With HSE06, we obtain for BiZnO2Cl (space group P4mm) a theoretical minimum vertical gap between the valence and conduction bands of 4.15 eV.
With r2SCAN, we obtain for NaZrIrSn (space group F-43m) a theoretical minimum vertical gap between the valence and conduction bands of 2.38 eV.